{"formula": "Ba2Cr2Ti4O13", "sg": "C2/m", "xc": "r2SCAN+U shifted to the HSE06 gap", "real part of the refractive index at 589 nm with the electric field 3° off the b axis": 2.14, "refractive index n at 3° from [100] (λ = 589 nm)": 2.14, "index of refraction at 589 nm for light polarized perpendicular to the ab-plane": 2.27}
{"formula": "Cs4CuAgAs2", "sg": "C2/m", "xc": "r2SCAN+rVV10", "formation enthalpy [eV per atom]": -0.47}
{"formula": "MgCl2·2H2O", "sg": "C2/m", "xc": "r2SCAN+rVV10", "energy separation between the two highest valence bands [eV]": 0.14}
{"formula": "Ti4Ga2CO", "sg": "P-3m1", "xc": "r2SCAN", "calculated band gap [eV]": 0.00}